Computed values

According to LAK on r2SCAN geometries, an O atom (bonded to 1 In, 2 Ga and 1 Zn; to 1 In, 1 Ga and 1 Zn without the defect; 2.81 Å from the defect) at interstitial H (charge -1; as a hydroxyl; nearest metals Zn at 2.3 Å, Ga at 2.3 Å, Ga at 2.5 Å, Ga at 2.6 Å and Zn at 2.9 Å) in glassy InGaZnO4 (remark: such values missed their lab check; a learned potential made the glass; it may ionize in a larger cell; metals trap two of the electrons, and in HSE06 such forms are almost never as stable as charge +1) has a quadrupole coupling C_Q of ¹⁷O of -2.04 MHz.